First-principles data

Crystal	System	Functional	Remark	Result
free-standing (-101) slab of monoclinic (P21/c) Hf0.5Zr0.5O2 with 8 cation layers	Hf/Zr in alternate layers, double-sided adsorption, 1 HF per side, cell area 35 Å²	PBEsol on r2SCAN+rVV10 geometries	not checked against measurements	surface energy per unit area (mean of both faces, relative to the crystal and free HF at 0 K) 0.4 J/m^2; excess energy over the bulk monoclinic (P21/c) polymorph and free HF molecules at 0 K 100.8 meV per cation; mean HF uptake energy per molecule, relative to the adsorbate-free film (negative if downhill) -2.261 eV
amorphous In-Ga-Zn oxide (In:Ga:Zn = 4:2:3)	O atom (bonded to 3 In and 1 Ga; 2.97 Å from the defect) at interstitial H (charge -1; as H on metal; nearest metals In at 1.7 Å, In at 2.4 Å, In at 3.1 Å, Zn at 3.3 Å and Zn at 3.6 Å)	HSE06 on r2SCAN geometries	such values missed their lab check; a learned potential made the glass; usually not the lowest form at this charge; the sign means little, as η is near 1	electric quadrupole coupling constant C_Q of the O-17 nucleus 2.20 MHz